iridium oxide in P4$_2$/mnm, Pd impurity, rich limits from the elemental reference phases or the onset of spontaneous vacancy formation, neglecting secondary compound phases by RPBE on r²SCAN geometries (remark: the same calculation in r2SCAN missed its lab check; this route is in doubt) -> activation energy for Ir-vacancy-mediated diffusion at equilibrium under Ir-rich conditions, referenced to the most stable site 6.01 eV, Q (V_Ir mechanism, equilibrium, O-rich, from the most stable site) 4.18 eV